DFT results

amorphous In-Ga-Zn oxide (In:Ga:Zn = 4:2:3), O atom (bonded to 2 In, 1 Ga and 1 Zn; 3.47 Å from the defect) at interstitial H (charge -1; as a hydroxyl; nearest metals In at 2.6 Å, In at 2.7 Å, In at 2.8 Å, In at 2.8 Å and Zn at 3.1 Å) / LAK on r2SCAN geometries (remark: such values missed their lab check; a learned potential made the glass; it may ionize in a larger cell; metals trap two of the electrons, and in HSE06 such forms are almost never as stable as charge +1; includes a lasting rearrangement of the glass) / NQCC C_Q for ¹⁷O -2.06 MHz
amorphous SiO2 surface bearing 4.1 Si-CH3 groups per square nanometer, etch step (*O)2Si(CH3)2 + HF(g) → (*O)2SiF(CH3) + CH4(g) (HF replacing CH3), at the Si atom initially bonded to two O (1.64, 1.65 Å) and two C (1.84, 1.85 Å), 1.84 Å bond cleaved, 1.45 nm² surface cell / r2SCAN+rVV10 (remark: may include the release of crowding strain; one patch of a glass that a learned potential made; one site of one small amorphous model) / length of the newly formed Si–F bond in the product 1.60 Å